Simulation summary

DFT-r2SCAN run on Ba4RhSn (space group #15) finished: net magnetization = 0.042 T, spin polarization P at the Fermi energy = 17 %
DFT-r2SCAN run on Zr4FePt (space group P4/mcc) finished: net magnetization = 0.16 T, spin polarization P at the Fermi energy = -31 %
DFT-r2SCAN run on Sc6SiBi2 (space group P-62m) finished: net magnetization = 0.22 T, spin polarization P at the Fermi energy = -15 %
DFT-r2SCAN run on Ba3F8 (space group #8) finished: net magnetization = 0.12 T
r2SCAN+U run on Mg2Ni2RhO6 (space group #12) finished: net magnetization = 0.32 T, spin polarization P at the Fermi energy = 100 %
DFT-r2SCAN run on MnRh4Al3 (space group #139) finished: net magnetization = 0.50 T, spin polarization P at the Fermi energy = 14 %
DFT-r2SCAN run on Fe4Ni15Ir (space group #123) finished: net magnetization = 1.30 T, spin polarization P at the Fermi energy = -59 %
DFT-r2SCAN run on Ca5In2Sb (space group I4/mcm) finished: net magnetization = 0.027 T, spin polarization P at the Fermi energy = -26 %